[ωB97X-D3(BJ)] gaseous Ta(NtBu)(NEt2)2⁺, singlet, rearranged, cation of: (tert-butylimido)bis(diethylamido)tantalum: minimum interatomic separation between Ta and N = 1.752 angstrom
[ωB97X-D3(BJ)] gaseous Ta(NtBu)(NH2)2⁻, singlet, anion of: diamido(tert-butylimido)tantalum: shortest Ta–N bond length (central atom to ligand) = 1.789 angstrom, longest center-to-ligand Ta–N distance = 2.031 angstrom, min ∠N-Ta-N = 114 °, maximum bond angle θ(N-Ta-N) = 133 °
[r2SCAN] TaN [P-6m2], WC-type structure, under a constant hydrostatic pressure of 4 GPa, in tension along [2-1-10], other stresses relaxed, stress and strain counted from the hydrostatic state: shortest Ta–N bond length at peak stress among bonds present in the unstrained crystal = 2.15 angstrom, d_max(Ta–N) at peak stress over pairs that are neighbors at zero strain = 2.41 angstrom